Crystal  Symmetry  Functional  Average Bader volume of Cs [Å^3]  Average Bader volume of Na [Å^3]  Average Bader volume of Ac [Å^3]  Average Bader volume of I [Å^3]
AcCs2I6Na  #225  r2SCAN+rVV10  47.5  9.3  25.9  58.8